According to r2SCAN+rVV10, the (211) face of InPb3Se3Br in Pm-3m has a specific surface energy of 0.29 J m-2.
According to DFT (r2SCAN), ErFeC in P42/mmc has a formation energy of -0.32 eV/atom.